Crystal	Symmetry	System	Functional	Remark	Result
tetragonal Mn1 P1 V1 (100) surface	No. 129	8.7 Å film	DFT (PBE)	doubtful	specific surface energy 2.08 J m-2
LiOH	P4/nmm	sheet, 1 layer	DFT-LDA	-	conduction band minimum below the vacuum level 1.32 eV
tetragonal cadmium chloride	No. 115	-	r2SCAN+rVV10	-	directionally averaged hole effective mass (harmonic mean) 0.985 m0
SbTe	P-3m1	(10-10) surface, 12.4 Å film	DFT (PBEsol)	-	specific surface energy 0.49 J m-2
tetragonal cadmium chromium sulfide	No. 141	Bi_Cd center, 1 in 4	DFT-LDA	-	substitution energy E_sub 1.81 eV
orthorhombic As9 Ba7 Ga4	No. 59	-	DFT (PBEsol)	-	density of states N(E) averaged over approximately E_F ± 0.4 eV 0.086 states/eV per atom
ZrNi2	Fd-3m	neutral Ni-on-Zr antisite, 24-atom cell, Ni-rich	DFT-LDA	doubtful: it includes the strain energy of another functional's geometry	formation enthalpy -1.02 eV
alpha-cristobalite germanium dioxide (001) surface	No. 92	10.8 Å film	DFT (PBE)	-	conduction band minimum below the vacuum level 5.82 eV